DFT results

Within DFT-PBEsol, SrYFe2O5 in P4/mmm is found to have a formation energy of -2.3 eV per atom.
Within SevenNet-l3i5 (machine-learned potential), Sc2ZnO in No. 166 (remark: doubtful: it relaxed to a cell whose proportions differ from the given one's by over 8%) is found to have a volume of 16 Å³ per atom.